Computed values

HfPdAs (P-62m), (10-10) surface, 17.2 Å film / r²SCAN / E_vac − EF: 3.90 eV
InGaSe2 (No. 156), neutral selenium vacancy (site 2 of 4), 32-atom simulation cell / HSE / calculated maximum bandgap in the neighbourhood of the Fermi energy: 0.968 eV / calculated E_LUMO − E_HOMO: 0.968 eV
Sc4Si3 (No. 220), germanium on the silicon site, site fraction 1/12 / GGA-PBEsol / substitution energy E_sub: -0.28 eV
MgMoO4 (No. 15) / rVV10 / minimum optical phonon frequency ω_min at the Γ point (imaginary modes negative): 97.70 cm⁻¹
YTi2Al4 (No. 139) / PET-OMat-S (machine-learned potential) / G_Hill: 45.35 GPa / Hill-averaged Young's modulus: 115.0 GPa / elastic stiffness coefficient c11: 152.9 GPa / elastic stiffness coefficient c12: 60.26 GPa / elastic stiffness coefficient c13: 67.74 GPa / elastic stiffness coefficient c33: 82.47 GPa
Ta4Ir (No. 87), (101) surface, 9.0 Å thick film / vdW-DF2 / E_vac − EF: 3.32 eV
ZrMo2SiC4 (P3m1) / r²SCAN / unit cell dimension a: 3.429 Å / length of lattice vector c: 10.13 Å / volumetric mass density: 5.783 g/cm³ / average nearest-neighbour interatomic distance: 1.984 Å / minimum atomic pair distance r_min: 1.859 Å
CePd2Si2, (100) film, approx. thickness 8 Å, La instead of the outermost Ce / r²SCAN / density of states within about 0.2 eV of the Fermi energy: 0.694 states/eV per atom / spin polarization ratio near the Fermi energy: 17.41 % / maximum site-projected spin moment: 0.771 μ_B